| Compound | Space group | Case | Functional | Remark | Result |
|---|---|---|---|---|---|
| Ni3Pd3Pt2 | Pmmm | - | HSE | doubtful | average volume per atom 14.0 Å³ per atom |
| O4Sn3 | P2_1/c | - | AK13 | - | orientationally averaged effective hole mass (harmonic average) 2.719 mₑ |
| CoIn3Pd4 | P2/m | +1.6% biaxial strain in the (001) plane | HSE12 | - | DOS within ~0.4 eV of E_F 0.247 states/eV per atom; largest single-site spin moment (m_max) 2.000 μB |
| BiCd2O6Sb | R-3 | - | GGA-PBEsol | doubtful | conduction-band effective mass 0.72 mₑ |
| Cr5RbS8 | C2/m | +1.5% biaxial strain in the (001) plane, other dimensions held | GGA-PBEsol | - | largest single-site spin moment (m_max) 2.668 μB; strain-induced change in total energy 4.076 meV per atom; average in-plane stress (tensile positive) 2.376 GPa |
| AlO6ScY2 | R-3 | - | QSGW | - | strong-absorption onset (α = 10 μm⁻¹) 8.256 eV; reflectance R at λ = 589 nm 9.419 %; refractive index n (λ = 589 nm) 1.886; absorption index k at 589 nm 0.000; refractive index n (λ = 193 nm) 2.141; absorption index k at 193 nm 0.000 |
| GeN8Si2Sn3 | Cm | at 10 GPa | r2SCAN+D3(BJ) | - | static dielectric constant 16.9 |
| Mo2S3Te5Ti2 | P3m1 | - | rVV10 | - | DOS within ~0.4 eV of E_F 0.496 states/eV per atom |
| ClF3H2Na6 | Cm | - | SevenNet-0 (machine-learned potential) | - | average volume per atom 15.2 Å³ per atom |
| Mn2Co3PtNi2 | Pmm2 | - | HSE | doubtful: it relaxed to a cell whose proportions differ from the given one's by over 8% | average volume per atom 13.3 Å³ per atom |
| Ba3Sn5 | Cmcm | +2% biaxial strain in the (001) plane | PBEsol+D3 | - | strain-induced change in total energy 6.057 meV per atom; average in-plane stress (tensile positive) 1.380 GPa |
| Cs2Li2O4Rh | Immm | +3% biaxial strain in the (001) plane | GGA-PBEsol | doubtful: two programs disagree under PBEsol | strain-induced change in total energy 11.00 meV per atom |